## Y<sub>2</sub>Sc<sub>3</sub>N<sub>5</sub>(100) surface [C2/m, no. 12], 9.5 Å thick
PBEsol results
mean nearest-neighbor separation: 2.135 Å
distance between the top and bottom atomic planes of the slab: 8.207 Å
shortest interatomic distance: 1.989 Å